Simulation summary

Q: What does rev-vdW-DF2 give for mullite-type PbAlO(BO3)?
A: The elastic constant C33 is 152 GPa, the elastic constant C44 is 88.6 GPa and the elastic constant C66 is 55.4 GPa.

Task: estimate the vdW-DF2 result for KNb3O8 (Cmcm).
Answer: formation energy -3.0 eV/atom

Task: estimate the AM05 result for MnV2O4 (Fd-3m).
Answer: magnetic moment 0.2 μB/atom
In experiments on it, the saturation moment per atom is 0.293 μB (spinel).

Q: What does vdW-DF-cx give for Ni2TiIn (Fm-3m)?
A: The magnetic moment is 0.0 μB/atom.